## a free-standing (001) film of 6 cation layers cut from monoclinic (P21/c) ZrO2, with 1 × (O added as a peroxide) on each face per 27 Å² cell
r2SCAN+rVV10 results
remark: not checked against measurements
surface stress f along the 5.13 Å cell axis (f > 0 for tension): 2.20 N/m
in-plane surface stress normal to the 5.13 Å lattice vector (positive = tensile): 5.37 N/m
unsigned shear surface stress along the cell's 5.13 Å side: 4.85 N/m

## aqueous oxidation of the Si-Si bond of SiH(SiH3)2-SiH3 (a cluster model of silicon) by H2O2 with F⁻, 3 further explicit waters, etchant at 1 mol/L, its parts already together, multistep oxidation
ωB97M-V/C-PCM//B3LYP-D4 results
remark: this method missed its lab check; in ωB97M-V/SMD it lies below a neighboring minimum, so is no barrier from that side
free energy of activation from the separated reactants to the first transition state at 25 °C (Si–O bond formation with 2 hydrogen transfers): 71.3 kJ mol⁻¹

## diamond cubic Si, substitutional Cd impurity, charge +1, spin 3/2, about Td symmetry, nucleus: Si with 4 Si at 2.33 to 2.36 Å, 3.89 Å from the atom with the most spin, mean of 12 alike
PBEsol on HSE06 geometries results
atomic spin population (Voronoi partitioning): 0.035 electrons

## bare Co(0001), reacted EtI (split into C2H5 (on Co) and I (on Co)), coverage 1.19 per nm²
r2SCAN on r2SCAN+rVV10 geometries results
remark: other products may be lower
electron work function (EWF) with adsorbate: 4.15 eV